At the PBEsol level, defect chalcopyrite CdGa2Se4 (I-4) shows a lowest zone-center optical phonon frequency (negative if imaginary) of 63.57 1/cm.
According to LDA, TiCu (P4/nmm) (biaxial ε_∥ = -1.5%, (001) plane) has a lowest zone-center optical phonon frequency (negative if imaginary) of 195.5 1/cm.
According to SevenNet-l3i5 (machine-learned potential), RuPb2TaO6 (Fm-3m) has a lowest zone-center optical phonon frequency (negative if imaginary) of -91.25 1/cm.
According to r²SCAN, Li2PtCd (F-43m) has a lowest zone-center optical phonon frequency (negative if imaginary) of 128.8 1/cm.
According to PBE, Be12Pt (I4/mmm) (+1.5% uniaxial strain along [001]) has a lowest zone-center optical phonon frequency (negative if imaginary) of 93.88 1/cm.
According to PBE, Zn2STe (P3m1) (at 1.5 GPa) has a lowest zone-center optical phonon frequency (negative if imaginary) of 46.02 1/cm.
According to PBE, zinc-blende GaSb (F-43m) (+1% uniaxial strain along [111]) has a lowest zone-center optical phonon frequency (negative if imaginary) of 208.8 1/cm.
According to PET-OMat-S (machine-learned potential), WC-type MoC (P = 9 GPa) has a lowest zone-center optical phonon frequency (negative if imaginary) of 577.8 1/cm.
At the PET-MAD-S 1.6 (machine-learned potential) level, Ta3Al5 (Pmmm) shows a lowest zone-center optical phonon frequency (negative if imaginary) of 106.3 1/cm.
According to PBEsol, NiSi2 (Fm-3m) (at 16 GPa) has a lowest zone-center optical phonon frequency (negative if imaginary) of 364.4 1/cm.
At the PBE+D3(BJ) level, GaAlO3 (R-3c) shows a lowest zone-center optical phonon frequency (negative if imaginary) of -154.6 1/cm.
According to MACE-MPA-0 (machine-learned potential), Ti3Ir3GeSi2 (P-6) has a lowest zone-center optical phonon frequency (negative if imaginary) of 68.08 1/cm.
At the PET-OMAD-S (machine-learned potential) level, BiIn3Se2Te4 (Imm2) shows a lowest zone-center optical phonon frequency (negative if imaginary) of 25.22 1/cm.
At the MACE-MPA-0 (machine-learned potential) level, SiSn (C2/c) (+1% biaxial strain in the (001) plane) shows a lowest zone-center optical phonon frequency (negative if imaginary) of 60.72 1/cm.
At the PBEsol level, rhombohedral NaAsF6 (R-3) shows a lowest zone-center optical phonon frequency (negative if imaginary) of 70.27 1/cm, a mean electronic dielectric constant ε_∞ of 1.881, a n_∞ (orientational average) of 1.372 and a Δn (n_e − n_o) of -0.001.
At the PBEsol level, a freestanding sheet of VS2 (+3% in-plane uniaxial strain perpendicular to the shortest lattice vector) shows a lowest zone-center optical phonon frequency (negative if imaginary) of 237.4 1/cm.